## Sr₃HfFe₂O₉ (P4/mmm)
DFT (r2SCAN) results
DOS near EF (about ±0.4 eV): 0.114 states/eV per atom
spin polarisation near the Fermi level: 42.01 %
largest atomic spin magnetic moment: 3.439 μ_B